{"formula": "step in which adsorbed CH3C(CH2)CHC(CH3)CH2O and adsorbed O react to give adsorbed CH3C(CH)CHC(CH3)CH2O and adsorbed OH on Ru(0001)", "xc": "harmonic transition-state theory on rev-vdW-DF2", "remark": "this method missed its lab check on barriers", "log10 k_fwd (s⁻¹ per site, unit coverages) at 200 °C": -0.4, "log10 k_fwd (s⁻¹ per site, unit coverages) at 300 °C": 2.1, "log10 k_fwd (s⁻¹ per site, unit coverages) at 400 °C": 3.9, "log10 of the reverse rate coefficient in s⁻¹ per surface site at 300 °C, for unit coverages of the reacting species": 3.2}
{"formula": "reaction SiCl2OC(CH3)(CHC(CH3)(O))* → acac* + SiCl2* on Ni/Si-terminated NiSi(010) (axes b < a < c)", "case": "acac: acetylacetonate", "xc": "harmonic transition-state theory on r2SCAN+rVV10//rev-vdW-DF2", "remark": "the same calculation in rev-vdW-DF2 missed its lab check on barriers; the barrier may be too low, as DFT didn't follow the whole path", "log10 of the forward rate constant in s⁻¹ at 200 °C": 8.8, "log10 of the forward rate constant in s⁻¹ at 300 °C": 9.5, "log10 of the forward rate constant in s⁻¹ at 400 °C": 9.9, "log10 of the reverse rate coefficient in s⁻¹ per surface site at 300 °C, for unit coverages of the reacting species": 1.2}
{"formula": "conversion of surface-bound Sc(C5H5)2Cl and AlI3 into surface-bound Sc(C5H5)2 and AlClI3 on the Al3Sc(111) slab with mixed Al/Sc termination", "xc": "harmonic transition-state theory on optB88-vdW//rev-vdW-DF2", "remark": "the same calculation in rev-vdW-DF2 missed its lab check on barriers; further bonds break past the saddle", "log10 k_fwd (s⁻¹ per site, unit coverages) at 200 °C": 4.2, "log10 k_fwd (s⁻¹ per site, unit coverages) at 300 °C": 5.7, "log10 k_fwd (s⁻¹ per site, unit coverages) at 400 °C": 6.7, "log10 of the reverse rate coefficient in s⁻¹ per surface site at 300 °C, for unit coverages of the reacting species": 13.0}
{"formula": "MoO(CH3)Cl2* dissociation into MoOCl2* and CH3* on Mo(110)", "xc": "harmonic transition-state theory on r2SCAN+rVV10//rev-vdW-DF2", "remark": "the same calculation in rev-vdW-DF2 missed its lab check on barriers; a bond is so stretched that an adsorbate may be little more than its pieces; the barrier may be far too high, as the path may not begin at the reactant's lowest pose; further bonds break past the saddle", "log10 of the forward rate constant in s⁻¹ at 200 °C": 9.8, "log10 of the forward rate constant in s⁻¹ at 300 °C": 10.3, "log10 of the forward rate constant in s⁻¹ at 400 °C": 10.6}
{"formula": "scission of CH2OH* into CHOH* and H* on the (011) face of IrSi terminated by Si (axes b < a < c)", "xc": "harmonic transition-state theory on RPBE//rev-vdW-DF2", "log10 of the forward rate constant in s⁻¹ at 200 °C": 9.1, "log10 of the forward rate constant in s⁻¹ at 300 °C": 9.9, "log10 of the forward rate constant in s⁻¹ at 400 °C": 10.4, "log10 of the reverse rate coefficient in s⁻¹ per surface site at 300 °C, for unit coverages of the reacting species": 10.2}
{"formula": "the reaction Si(CH3)2(CHCH2)* → Si(CH3)2* + CH2CH* on Cu(111)", "xc": "harmonic transition-state theory on rev-vdW-DF2", "remark": "this method missed its lab check on barriers", "log10 of the forward rate constant in s⁻¹ at 200 °C": 3.8, "log10 of the forward rate constant in s⁻¹ at 300 °C": 5.5, "log10 of the forward rate constant in s⁻¹ at 400 °C": 6.7, "log10 of the reverse rate coefficient in s⁻¹ per surface site at 300 °C, for unit coverages of the reacting species": 12.2}
{"formula": "reaction Pt(acac)2* → Pt(CH3C(O)CHC(CH2)O)(acac)* + H* on Si-terminated PtSi(011) (axes b < a < c)", "case": "acac: acetylacetonate", "xc": "harmonic transition-state theory on optB88-vdW//rev-vdW-DF2", "remark": "the same calculation in rev-vdW-DF2 missed its lab check on barriers", "log10 of the forward rate constant in s⁻¹ at 200 °C": 1.3, "log10 of the forward rate constant in s⁻¹ at 300 °C": 2.9, "log10 of the forward rate constant in s⁻¹ at 400 °C": 4.1, "log10 of the reverse rate coefficient in s⁻¹ per surface site at 300 °C, for unit coverages of the reacting species": -18.8, "log10 of the reactive sticking coefficient at 300 °C": 0.0}
{"formula": "SiBr3CH3(ads) → SiBr2CH3(ads) + Br(ads) on Si-terminated TaSi2(10-12)", "xc": "harmonic transition-state theory on optB88-vdW//rev-vdW-DF2", "remark": "the same calculation in rev-vdW-DF2 missed its lab check on barriers", "log10 of the forward rate constant in s⁻¹ at 200 °C": 7.4, "log10 of the forward rate constant in s⁻¹ at 300 °C": 8.3, "log10 of the forward rate constant in s⁻¹ at 400 °C": 8.9, "log10 of the reverse rate coefficient in s⁻¹ per surface site at 300 °C, for unit coverages of the reacting species": -0.2, "log10 of the reactive sticking coefficient at 300 °C": -3.4}
{"formula": "Ir(C2H5)(CO)3* dissociation into Ir(CO)3* and C2H5* on Ir(111)", "xc": "harmonic transition-state theory on rev-vdW-DF2", "remark": "this method missed its lab check on barriers; a ligand is bound by another atom than usual; the barrier may be far too high, as the path may not begin at the reactant's lowest pose", "log10 of the forward rate constant in s⁻¹ at 200 °C": -0.6, "log10 of the forward rate constant in s⁻¹ at 300 °C": 1.9, "log10 of the forward rate constant in s⁻¹ at 400 °C": 3.7}
{"formula": "reaction CoCp2* + H* → Co(Cp)* + CpH* on Co/Si-terminated CoSi(100)", "xc": "harmonic transition-state theory on optB88-vdW//rev-vdW-DF2", "remark": "the same calculation in rev-vdW-DF2 missed its lab check on barriers; the path may rise further; only an estimate, as no saddle converged", "log10 k_fwd (s⁻¹ per site, unit coverages) at 200 °C": -4.0, "log10 k_fwd (s⁻¹ per site, unit coverages) at 300 °C": -1.0, "log10 k_fwd (s⁻¹ per site, unit coverages) at 400 °C": 1.1, "log10 of the reverse rate coefficient in s⁻¹ per surface site at 300 °C, for unit coverages of the reacting species": -15.8}
{"formula": "the reaction cyclo[C(CH)CHCHCHCH]* → cyclo[CCHCHCHCH]* + CH* on Ni-terminated δ-Ni2Si(100) (axes b < a < c)", "xc": "harmonic transition-state theory on r2SCAN+rVV10//rev-vdW-DF2", "remark": "the same calculation in rev-vdW-DF2 missed its lab check on barriers", "log10 of the forward rate constant in s⁻¹ at 200 °C": -8.8, "log10 of the forward rate constant in s⁻¹ at 300 °C": -5.0, "log10 of the forward rate constant in s⁻¹ at 400 °C": -2.3, "log10 of the reverse rate coefficient in s⁻¹ per surface site at 300 °C, for unit coverages of the reacting species": 2.3}
{"formula": "the reaction Ta(NH)I* → Ta(HI)N* on N-terminated ε-TaN(10-11)", "xc": "harmonic transition-state theory on r2SCAN+rVV10//rev-vdW-DF2", "remark": "the same calculation in rev-vdW-DF2 missed its lab check on barriers; only an estimate, as no saddle converged", "log10 of the forward rate constant in s⁻¹ at 200 °C": -14.0, "log10 of the forward rate constant in s⁻¹ at 300 °C": -9.2, "log10 of the forward rate constant in s⁻¹ at 400 °C": -5.8, "log10 of the reverse rate constant in s⁻¹ at 300 °C": 9.4}